Formula & Case & Functional & Remark & Result \\
\hline
perovskite SrTiO3 & (110) film at -2% biaxial strain, space group Imma, pseudocubic axes a ≤ b & DFT (LDA) & the same calculation in r2SCAN+rVV10 missed its lab check; functionals disagree on whether it's polar; r2SCAN+rVV10 missed a lab check of how strain shifts anatase's soft mode; omits the quantum motion that keeps real SrTiO3 non-polar & proportion of the ionic dielectric response along a arising from the soft phonon 0.50; ratio of the soft-mode dielectric strength to the ionic permittivity along b 0.50 \\
Be-substituted rocksalt MgO (1 Be_Mg per 16-f.u. cell) & (001)-oriented film under -1% biaxial strain, monoclinic Cm phase, pseudocubic axes with a ≤ b & r2SCAN+rVV10 & this method missed its lab check; r2SCAN+rVV10 missed a lab check of how strain shifts anatase's soft mode & proportion of the ionic dielectric response along a arising from the soft phonon 0.15; ratio of the soft-mode dielectric strength to the ionic permittivity along b 0.15 \\
perovskite modification of NaTaO₃ & orthorhombic Pnma film, (001) epitaxy, isotropic in-plane strain 0%, pseudocubic axes b ≥ a & DFT (LDA) & the same calculation in r2SCAN+rVV10 missed its lab check; r2SCAN+rVV10 missed a lab check of how strain shifts anatase's soft mode; the soft mode is very sensitive to the pseudopotentials & proportion of the ionic dielectric response along a arising from the soft phonon 0.74; fraction of the c-axis ionic permittivity due to the soft mode 0.73 \\